At the HSE06 ΔSCF on r2SCAN+rVV10 geometries level, a C atom (bonded to 3 C and Y; one of 3 alike) of intact adsorbed Y(MeCp)3 on α-cristobalite SiO2(101) surface with 4.9 single silanol groups per nm² (at a coverage of 0.61/nm²) (remark: not checked against measurements) shows a core-level C 1s binding-energy shift (relative to C bonded to 3 C and Y in gaseous Y(MeCp)3) of -0.50 eV.

At the RPBE ΔSCF on r2SCAN+rVV10 geometries level, a C atom (bonded to H, C and S, and to 2 Mo of the surface) of intact adsorbed thiophene on bare Mo(110) surface (at a coverage of 0.89/nm²) (remark: not checked against measurements; at best metastable, as a reacted form is lower) shows a core-level C 1s binding-energy shift (relative to C bonded to H, C and S in gaseous thiophene, after adding the adsorbate-free surface's work function) of -1.32 eV.

At the RPBE ΔSCF on r2SCAN+rVV10 geometries level, a C atom (bonded to H and 2 C, and to 2 Ir of the surface) of intact adsorbed RuCp2 on bare Ir(111) surface (at a coverage of 0.98/nm²) (remark: not checked against measurements; partly dissociated, with a bond stretched by over 18%; at best metastable, as a reacted form is lower) shows a core-level C 1s binding-energy shift (relative to C bonded to H, 2 C and Ru in gaseous RuCp2, after adding the adsorbate-free surface's work function) of -0.19 eV.

According to PBEsol ΔSCF on r2SCAN+rVV10 geometries, a C atom (bonded to H and 2 C; one of 5 alike) of intact adsorbed benzene on pristine (0001) facet of α-phase Al2O3 (at a coverage of 0.73/nm²) (remark: not checked against measurements) has a core-level C 1s binding-energy shift (relative to C bonded to H and 2 C in gaseous C6H6) of 0.01 eV.

At the RPBE ΔSCF on r2SCAN+rVV10 geometries level, a C atom (in C5H4; bonded to H and 2 C, and to Ru of the surface; C-C 1.41 to 1.47 Å, C-surface Ru 2.46 Å; one of 2 alike) of the adsorbed product of the step C5H5* → C5H4* + H* (earlier: Cp is adsorbed alone) on bare Ru(0001) (coverage 0.99 per nm²) (remark: not checked against measurements; the product may have lower forms) shows a core-level C 1s binding-energy shift (relative to C bonded to H and 2 C in gaseous CpH, 1.35 and 1.46 Å from its heavy neighbours, after adding the adsorbate-free surface's work function) of -1.31 eV.

At the PBEsol ΔSCF on r2SCAN+rVV10 geometries level, a C atom (in C7H5CoO2; bonded to H, 2 C and Co; one of 5 alike) of reacted CoCp(CO)2 (inserted into a surface Si-Si bond) on Si(100)-(2×1), with one F on each dimer atom (coverage 0.85 per nm²) (remark: not checked against measurements; other products may be lower) shows a core-level C 1s binding-energy shift (relative to C bonded to H, 2 C and Co in gaseous CoCp(CO)2) of -0.41 eV.

According to HSE06 ΔSCF on r2SCAN+rVV10 geometries, a C atom (in C3H12HfN3; bonded to 3 H and N) of the adsorbed product of the step N-Hf(NH2)(NEtMe)2* + NH3 → N-Hf(NH2)2(NEtMe)* + HNEtMe (earlier: Hf(NEtMe)4 binds at N-H and loses NEtMe as HNEtMe, then NH3 replaces the grafted group's NEtMe with NH2, releasing HNEtMe) on β-Si3N4(0001) (6.0 NH2/nm², 6.0 NH/nm²) (at a coverage of 0.67/nm²) (remark: not checked against measurements; the product may have lower forms) has a core-level C 1s binding-energy shift (relative to C bonded to 3 H and N in gaseous Hf(NEtMe)4) of -1.29 eV.

At the HSE06 ΔSCF on r2SCAN+rVV10 geometries level, a C atom (in C6H15O3Si; bonded to 2 H, O and C; C-O 1.44 Å, C-C 1.51 Å; one of 2 alike) of the adsorbed product of the step O-H* + Si(OEt)4 → O-Si(OEt)3* + EtOH on a-InGaZnO4 with OH coverage of 6.9 nm⁻² (at a coverage of 0.86/nm²) (remark: not checked against measurements; one small patch, and a learned potential made the glass; the surface is metastable, as it has a lower form; the product may have lower forms) shows a core-level C 1s binding-energy shift (relative to C bonded to 2 H, O and C in gaseous Si(OEt)4) of -0.43 eV.

According to r2SCAN ΔSCF on r2SCAN+rVV10 geometries, a C atom (bonded to H, N and 2 C; one of 2 alike) of intact adsorbed SiH3(NiPr2) on amorphous HfO2 with 6.7 OH per nm² (coverage 0.84 per nm²) (remark: not checked against measurements; one small patch, and a learned potential made the glass) has a core-level C 1s binding-energy shift (relative to C bonded to H, N and 2 C in gaseous SiH3(NiPr2)) of -0.85 eV, an initial-state part of the C 1s shift (relative to C bonded to H, N and 2 C in gaseous SiH3(NiPr2)) of 0.24 eV and a final-state (screening) part of the C 1s shift (relative to C bonded to H, N and 2 C in gaseous SiH3(NiPr2)) of -1.09 eV.